Computed values

| Compound | Symmetry | System | Theory | Remark | Substitution energy [eV] |
|---|---|---|---|---|---|
| Rb7Au5O2 | Immm | N substituting for O, 1 in 4 | HSE06 hybrid DFT | doubtful: it includes the strain energy of another functional's geometry | 3.92 |
| MgCdSi2P4 | I-4 | Sb substituting for Cd, 1 in 4 | WC | doubtful: it includes the strain energy of another functional's geometry | 2.34 |
| pyrite-type iridium dioxide | - | substitutional carbon impurity at the oxygen site, 1 in 16 | DFT (PBEsol) | - | 3.06 |
| PtSSe | P-3m1 | In substituting for Pt, 1 in 8 | DFT-LDA | doubtful: it includes the strain energy of another functional's geometry | 0.00 |
| Zr$_{3}$TiTe$_{8}$ | - | substitutional bismuth impurity at the tellurium site (next to 1 Ti and 2 Zr) in a sheet, 1 in 24 | SevenNet-0 (machine-learned potential) | - | 1.07 |
| In$_{2}$Ga$_{6}$P$_{7}$As | R3m | substitutional cadmium impurity at the gallium site (site 6 of 6), 1 in 18 | HSE06 hybrid DFT | - | 1.74 |
| MgCd$_{3}$Zn$_{2}$O$_{6}$ | Pm | substitutional aluminum impurity at the zinc site (site 1 of 2), 1 in 4 | r2SCAN meta-GGA | - | -3.37 |
| AuIn2 | Fm-3m | Ti substituting for Au, 1 in 8 | PET-OMAD-S (machine-learned potential) | - | 1.69 |
| Nb5WC3 | P3m1 | Ta substituting for W, 1 in 4 | DFT (PBEsol) | - | -0.79 |
| TaIrSi | Pnma | substitutional titanium impurity at the tantalum site, 1 in 8 | r2SCAN+SOC | doubtful: it includes the strain energy of another functional's geometry | -0.64 |
| HfPd$_{9}$Zn$_{2}$ | P4/mmm | substitutional gold impurity at the palladium site (site 3 of 4), 1 in 18 | r2SCAN meta-GGA | - | -0.10 |
| alpha-Ta2C | P-3m1 | Zr substituting for Ta, 1 in 18 | SCAN+rVV10 | doubtful: it includes the strain energy of another functional's geometry | 0.06 |
| Ca$_{2}$Ru$_{2}$O$_{7}$ | I4$_{1}$/amd | substitutional tantalum impurity at the ruthenium site, 1 in 8 | TM | doubtful: it includes the strain energy of another functional's geometry | -6.76 |
| dimolybdenum carbide | P$\bar{3}$1m | substitutional copper impurity at the molybdenum site, 1 in 18 | HSE06 hybrid DFT | doubtful | 1.32 |
| Cu$_{2}$CdSiS$_{2}$Te$_{2}$ | C2 | substitutional arsenic impurity at the tellurium site, 1 in 8 | PET-OMat-S (machine-learned potential) | - | 0.43 |
| V$_{4}$N$_{3}$ | I4/mmm | substitutional iron impurity at the vanadium site (5-fold site), 1 in 20 | BEEF-vdW | doubtful: it includes the strain energy of another functional's geometry | 2.03 |
| LaAuS2 | C2/m | Pr substituting for La, 1 in 9 | r2SCAN meta-GGA | - | 0.38 |
| Pt$_{4}$S$_{4}$SeTe$_{3}$ | Cm | substitutional arsenic impurity at the sulfur site (site 1 of 3), 1 in 12 | r2SCAN meta-GGA | doubtful: it includes the strain energy of another functional's geometry | 0.05 |
| ScTiMn$_{4}$ | F$\bar{4}$3m | substitutional zirconium impurity at the scandium site, 1 in 4 | SCAN | doubtful: it includes the strain energy of another functional's geometry | -0.33 |
| Sc$_{4}$Ru$_{7}$Ge$_{6}$ | Im$\bar{3}$m | substitutional arsenic impurity at the germanium site, 1 in 12 | vdW-DF3-opt1 | doubtful: it includes the strain energy of another functional's geometry | -0.45 |
| Hf$_{2}$TaNb$_{3}$N$_{6}$ | P3m1 | substitutional zirconium impurity at the hafnium site (site 1 of 2), 1 in 8 | r2SCAN meta-GGA | doubtful | -0.04 |
| ScHf2Zr4Ti | P4/mmm | Mg substituting for Ti, 1 in 4 | r2SCAN meta-GGA | - | -0.17 |
| GaBPSb | P3m1 | substitutional silicon impurity at the phosphorus site, 1 in 9 | rev-vdW-DF2 | doubtful: it includes the strain energy of another functional's geometry | 1.03 |
| WCrO4 | Cmmm | Mo substituting for W, 1 in 4 | DFT (PBEsol) | not the ground state | 0.22 |
| SnGa$_{4}$S$_{7}$ | Pc | substitutional phosphorus impurity at the sulfur site (site 4 of 7), 1 in 14 | BEEF-vdW | - | 1.99 |
| Ba$_{2}$RhCu$_{2}$ | R$\bar{3}$m | substitutional nickel impurity at the copper site, 1 in 14 | MACE-MPA-0 (machine-learned potential) | - | -0.08 |
| Ta$_{3}$B$_{2}$ | P4/mbm | substitutional gold impurity at the tantalum site (12-fold site), 1 in 18 | PET-MAD-S 1.6 (machine-learned potential) | - | 1.47 |
| BaV3O8 | P21/m | Sr substituting for Ba, 1 in 4 | r2SCAN meta-GGA | - | 0.55 |
| Hf$_{3}$TiS$_{4}$Se$_{4}$ | P$\bar{3}$m1 | substitutional bromine impurity at the sulfur site (site 2 of 2), 1 in 12 | rev-vdW-DF2 | doubtful: it includes the strain energy of another functional's geometry | 0.35 |
| plutonium monobismuthide | Fm$\bar{3}$m | substitutional tungsten impurity at the plutonium site, 1 in 16 | PET-OMat-S (machine-learned potential) | - | 4.24 |
| MoIr$_{3}$O$_{8}$ | R$\bar{3}$ | substitutional chlorine impurity at the oxygen site (next to 3 Ir), 1 in 16 | DFT-LDA | doubtful: it includes the strain energy of another functional's geometry | 3.06 |
| Mg3In | P63/mmc | Pb substituting for In, 1 in 12 | MACE-MPA-0 (machine-learned potential) | - | 0.13 |